ruthenium metal (P63/mmc, #194), brittle cleavage along a (0001) sheet of Rh solutes occupying Ru lattice sites, Γ_Rh = 3.95 nm⁻² (1 per 4 primitive 2D cells), cell charge q = 0, cleaved between atomic planes spaced by 2.13 Å / r²SCAN (remark: not checked against measurements) / change in unrelaxed cleavage energy per Rh atom with respect to the pristine crystal: -0.42 eV / peak tensile stress in unrelaxed cleavage: 38.2 GPa / relative change in peak traction with respect to the pure crystal: -3.5 %
osmium (P63/mmc, #194), freestanding 0.65 nm thick membrane with (0001) surface orientation, made, 3-atomic-layer slab, ordered F adsorption on the top side at a coverage of 7.7 × 10¹⁴ atoms/cm² / r²SCAN (remark: not checked against measurements) / adsorption energy per F atom relative to ½ F2 (negative = bound, no ZPE): -3.03 eV
H interstitial in amorphous In-Ga-O (In:Ga = 3:1), averaged over 20 sites with 2 In around the site, EF at the CBM, relative to ½H2 / HSE (remark: a learned potential made the glass; not checked against measurements; some of its traps are shallow in r2SCAN, and may ionise in a larger cell) / ΔEf for q = -1, considering only hydridic H for q = -1: 1.51 eV
the aqueous cleavage of the Ge-Ge bond of Ge(GeH3)(OH)2-GeH3 (a cluster model of germanium) by HF2⁻, no further explicit waters, etchant at 1 mol/L, associative path / ωB97M-V/SMD//B3LYP-D4 (remark: this method missed its lab check; with so few waters the barrier may be far off; ωB97M-V's barriers for Ge and SiGe are far above those from measured etch rates) / free energy of activation ΔG_act (25 °C, max. rise from reactants or any prior minimum): 101.6 kJ mol⁻¹ / log₁₀(k_TST/s⁻¹) per bond (25 °C, [etchant] = 1 M): -5.0 / Eyring log(k2/M⁻¹ s⁻¹) per bond at 25 °C and infinite dilution: -5.0
single boron atom on the (110) face of tungsten / r²SCAN+rVV10 / shortest adatom–W bond length at the global-minimum site: 2.09 Å / height h at the preferred adsorption site, above the top atom of the clean surface: 1.23 Å / Bader charge in the ground-state adsorption site: -0.81 e / absolute value of the Hirshfeld-projected spin moment on the adatom, most stable site: 0.00 μ_B
Ru2 Si1 (Pnma, #62), free-standing wire, 0.61 nm across and running along [100],, modeled as a periodic Ru8Si4 cell of 12 atoms / r²SCAN (remark: magnetic here, unlike the bulk, perhaps spuriously) / average bond length change upon relaxation from the ideal cut: -2.6 % / maximum internuclear distance across the wire: 5.8 Å
breaking of the Si-O bond in a cluster model of SiO2, SiF3-OSiH3, on reaction with OH⁻ in the aqueous phase, 2 additional explicit water molecules, 1 M etchant, associative mechanism / DLPNO-CCSD(T)/CBS//B3LYP-D4 plus ωB97M-V/SMD solvation (remark: this method missed its lab check; no saddle was found, so a constrained structure stands in for it) / activation free energy ΔG‡ from the isolated reactants to TS1 at 25 °C (H transfer with formation of the Si-O bond): 33.4 kJ mol⁻¹
α-cristobalite SiO2(101) with 4.9 single silanols per nm², Cl atom (in C2H7Cl2HfN2; bonded to Hf; accepting an H bond from O; one of 2 alike) of the adsorbed product of the step O-HfCl3* + Me2NNH2 → O-HfCl2(NHNMe2)* + HCl (earlier: HfCl4 binds at O-H and loses Cl as HCl), coverage 0.61 per nm² / r²SCAN ΔSCF on r²SCAN+rVV10 geometries (remark: its lab check passed, but had no case like this; the product may have lower forms) / BE(Cl 2p3/2) relative to E_vac of the surface prior to adsorption (single-line experimental calibration): 204.59 eV
rutile SnO2 (P42/mnm), Co on Sn's site, charge 0, spin 1/2, about D2h symmetry, nucleus: Sn with 6 O at 2.04 to 2.11 Å, 3.66 Å from the atom with the most spin, mean of 4 alike / PBEsol on HSE06 geometries / site spin magnetisation (Voronoi-cell integration): 0.000 electrons
H3O⁺-mediated Si–N hydrolysis in the SiN_x cluster model SiF3-NHSiH3 in aqueous acid, 6 additional explicit water molecules, 1 M etchant, associative mechanism / ωB97M-V/SMD//B3LYP-D4 (remark: this method missed its lab check) / electronic energy of the third intermediate (an adduct) with respect to the isolated reactants: -84.8 kJ mol⁻¹ / electronic energy change from the isolated reactants to the product complex: -101.2 kJ mol⁻¹
an antiparallel bilayer of GaSe-type AlTe sliding from AbbA BaaB to AbbA CbbC stacking, sites lettered from the bottom, anions in capitals / rev-vdW-DF2 (remark: not checked against measurements; sensitive to the choice of valence shells) / interlayer binding energy (in AbbA CbbC stacking): 15.61 meV/Å² / interlayer sliding barrier from the AbbA CbbC stacking: 18.44 meV per unit cell / sliding barrier per area (out of AbbA CbbC stacking): 1.275 meV/Å² / sliding barrier out of AbbA BaaB stacking: 17.64 meV per unit cell / peak interlayer shear stress (out of AbbA CbbC stacking): 280 MPa
amorphous oxide with a metal composition of In:Ga:Zn = 2:1:1, O atom (bonded to 2 In and 2 Zn; 2.89 Å from the defect) at an O vacancy holding one H (charge -1; as H on metal; the missing O was bonded to 2 In and 1 Ga; nearest metals In at 2.0 Å, In at 2.1 Å, Ga at 2.1 Å, Zn at 2.7 Å and Zn at 3.2 Å) / HSE06 on r²SCAN geometries (remark: such values missed their lab check; a learned potential made the glass; it may ionize in a larger cell; metals trap two of the electrons, and in HSE06 such forms are almost never as stable as charge +1) / ¹⁷O quadrupole coupling constant (C_Q): 1.44 MHz
4-cation-layer (0001) free-standing slab of La2O3 in the hexagonal P-3m1 phase, 2×2 slab with H2O adsorbed on both sides, 1 per 53 Å² on each, indexed to a 3.9 × 3.9 × 6.1 Å cell / r²SCAN+rVV10 (remark: not checked against measurements; it may have no barrier to the lower form; sensitive to the arrangement of H; only metastable; the k-mesh can miss a band edge) / average bulk-based EA of the two surfaces: 0.82 eV
bare tetragonal SrTiO3(001), TiO2-ended, ordered monolayer of the sulfonic acid C12H26O3S (R-SO3H → RSO3* + H*, R = dodecyl, H* on a surface anion), grafting density 3.3 molecules/nm², 1 per simulation cell / rev-vdW-DF2 (remark: this kind of calculation missed its lab check) / SAM thickness (uncoated surface's top atom to molecules' top atom, H atoms excluded): 11.6 Å
bare β-Si3N4(0001), C atom (bonded to 3 H and C; C-C 1.52 Å) of intact adsorbed GaEt3, coverage 0.67 per nm² / HSE06 ΔSCF on r²SCAN+rVV10 geometries (remark: its lab check passed, but had no case like this; the surface is metastable, as it has a lower form; partly dissociated, with a bond stretched by over 18%; at best metastable, as a reacted form is lower) / BE(C 1s) relative to E_vac of the surface prior to adsorption (single-line experimental calibration): 290.89 eV
GaAlSb2 (P-4m2), interstitial Ru, an ordered alloy / HSE (remark: a lower state may be missing; spin-orbit coupling matters here, and is left out; less sure for a partly filled d or f shell; this method missed its lab check) / donor level (+1/0) above Ev: 0.13 eV / donor level (+1/0) below Ec: 0.97 eV
freestanding (110)-oriented rutile GeO2 (P42/mnm) film 4 cation layers thick, 2×1 supercell, 2 HCl adsorbed on each surface per 36 Å² cell / LDA on r²SCAN+rVV10 geometries (remark: not checked against measurements) / surface energy per unit area (mean of both faces, relative to the crystal and free HCl at 0 K): -0.17 J/m^2 / total energy referenced to the bulk P42/mnm rutile phase and isolated HCl molecules (T = 0 K): -48.1 meV per cation / average adsorption energy E_ads per HCl molecule, referenced to the clean slab (negative if favourable): -1.619 eV
calcia (Fm-3m, #225), brittle cleavage parallel to the (211) crystallographic plane, cleaved with a step, in-plane cell dimensions 6.78 × 8.30 Å / PBEsol on rescaled r²SCAN geometries (remark: not checked against measurements) / relaxed W_sep (two-surface total, lowest-energy r2SCAN geometry found): 3.23 J/m^2
amorphous oxide with a metal composition of In:Ga:Zn = 2:1:3, O atom (bonded to 2 In and 2 Zn; 2.84 Å from the defect) at an O vacancy holding two H (charge +2; as one H on metal and a hydroxyl; the missing O was bonded to 4 In; nearest metals In at 2.2 Å, In at 2.2 Å, In at 2.5 Å, Zn at 3.0 Å and In at 3.1 Å) / HSE06 on r²SCAN geometries (remark: such values missed their lab check; a learned potential made the glass; includes a lasting rearrangement of the glass) / ¹⁷O quadrupole coupling constant (C_Q): 1.97 MHz
adsorbate-free cubic-phase TaN(100) with structural distortion, Ga atom (in Cl2Ga; bonded to 2 Cl, and to Ta of the surface) of reacted GaCl3 (split into Cl2Ga (on Ta) and Cl (on Ta)), adsorption density 0.65 nm⁻² / RPBE ΔSCF on r²SCAN+rVV10 geometries (remark: its lab check passed, but had no case like this; the thin slab distorts; the surface is metastable, as it has a lower form; the slab is probably too thin, so it may be 0.4 eV off; its calibration, in a metal, may not carry over; other products may be lower) / Ga 2p3/2 core-level binding energy (CLBE, Fermi-level reference, aligned to one measured peak): 1116.93 eV
protolytic ligand substitution of Ti(CH3)Cl3(g) with HN(CH3)2(g) that produces Ti(N(CH3)2)Cl3(g) and releases CH4(g) / ωB97X-D3(BJ) / Ti-N bond length in the first product (bond formed by the reaction): 1.81 Å / Mayer bond order (MBO) of the newly formed Ti–N bond in the first product: 1.24 / Hirshfeld charge of Ti in the first product: 0.43 e / newly formed H–C bond distance in product 2: 1.10 Å / MBO of the newly formed H–C bond in product 2: 1.00
S_Cu substitutional defect at the coincidence interface of θ-CuAl2(001) terminated by Al and two graphene layers, one solute in every 1.08 nm², 3:20 surface cells coincident, 15° twist, graphene lattice strained by 3.5% and -0.4% / RPBE+D4 (remark: not checked against measurements; an idealized interface, with no sites tried inside the graphene; its dispersion energy is unsure; its electronic state is unsure; the solute relaxes over 1 Å off that site) / segregation energy from its most stable form, off the lattice sites beside an empty Cu site, in bulk CuAl2 (negative if bound) (most stable site): -2.12 eV
reaction 3/2 Ti(N(CH3)2)2Cl2(g) + 5 Al(C2H5)3(g) → TiAl(s) + 3 Al(N(CH3)2)(C2H5)2(g) + Al(C2H5)2Cl(g) + 1/2 TiCl4(g) + 7/2 C2H4(g) + 7/2 C2H6(g) / optB88-vdW//rev-vdW-DF2 (remark: this method missed its lab check, putting depositions too far uphill) / reaction energy without zero-point or thermal corrections: 0.77 eV / Gibbs reaction energy at 200 °C, all gases at 1 bar each: -2.11 eV / Gibbs reaction energy at 300 °C, all gases at 1 bar each: -2.68 eV / Gibbs reaction energy at 400 °C, all gases at 1 bar each: -3.23 eV
ScN (Fm-3m), in tension along [111], other stresses relaxed / r²SCAN / E (small strain): 422 GPa
Mn-segregated Cu(111)/Mo(110) coincidence interface, 1 solute per 1.11 nm², 10:8 surface unit cell match, twist angle 5.3°, Mo strain 0.3% and -1.7% / r²SCAN (remark: not checked against measurements; an idealized interface, with no sites tried inside the Mo) / impurity segregation energy from substitutional solution in bulk copper, energetically most favourable site (negative if bound): -0.14 eV
O vacancy with 2 added H atoms near the amorphous SiO2/amorphous InGaZnO4 interface, at a depth of 5.6 Å in amorphous SiO2 from interface 1 / HSE (remark: one site in one model; includes a wider rearrangement of the stack; an unsure charge correction; not checked against measurements) / Eb relative to 2 free H atoms (positive if bound), at fixed charge q = +2: 3.94 eV
CHOH* on Ir(211) at an acac precoverage of 1.6 nm⁻², 1.82 nm² cell, acac: acetylacetonate / rev-vdW-DF2 (remark: this method missed its lab check on clean surfaces; the layer has a lower arrangement that the search missed; the search may have missed a lower arrangement of the layer; the clean surface's cell may differ in width) / weakening of adsorption relative to the clean surface (positive if weaker): -0.01 eV
Al3 In1 P4 (P-43m, #215), point defect Rh_{In}, ordered phase of the alloy / r²SCAN (remark: this charge state isn't settled) / Bader charge of the Rh atom in charge state 0: 0.07 e
O2 on the bare ZrN(100) surface, coverage 0.73 × 10¹⁴ cm⁻², molecular state / RPBE (remark: the same calculation in r2SCAN+rVV10 missed its lab check) / E_ads (negative for stable adsorption): -3.24 eV
amorphous HfO2 with 6.7 OH per nm², then modified (added HCl: 3.3 per nm²), recoil ejection of HfCl(OH2) from the surface, kick along the outward normal to the group fragment of 1 Hf, 1 Cl, 1 O and 2 H as a whole, which has 5 Hf-O bonds to the surface and whose Hf lies 2.37 Å below the highest atom, 1.19 nm² cell at 0 K, one trajectory after a recoil of 11.6 eV / r²SCAN molecular dynamics (remark: may be off, as the trajectory didn't conserve energy well; a learned potential made the glass) / θ of ejected HfCl(OH)3 (from the normal, on clearing the surface): 27 deg / E∥ of HfCl(OH)3 as it clears the surface: 0.15 eV / ro-vibrational KE of HfCl(OH)3 upon detachment from the surface: 0.26 eV / slab KE as the HfCl(OH)3 fragment clears the surface: 3.07 eV / largest displacement of any substrate atom when the HfCl(OH)3 fragment breaks free of the surface: 3.76 Å
amorphous Ga2O3 (a-Ga2O3), Ga atom (bonded to 5 O; 4.00 Å from the defect) at an O vacancy holding one H (charge -1; as H on metal; the missing O was bonded to 3 Ga; nearest metals Ga at 1.4 Å, Ga at 1.7 Å, Ga at 2.1 Å, Ga at 3.1 Å and Ga at 3.5 Å) / r²SCAN (remark: such values missed their lab check; a learned potential made the glass; metals trap two of the electrons) / ⁷¹Ga NMR quadrupolar coupling parameter C_Q: 16.6 MHz / EFG tensor asymmetry: 0.56
cubic scandium(III) oxide (Ia-3, #206), point defect Ru_{i}, Δμi = 0 for all elements, relative to the elemental phases / rev-vdW-DF2 with HSE06 band edges (remark: a lower state may be missing; not checked against measurements) / formation energy for EF in the middle of the band gap: 3.70 eV / thermodynamically stable charge state at EF = E_VBM + Eg/2: 2 e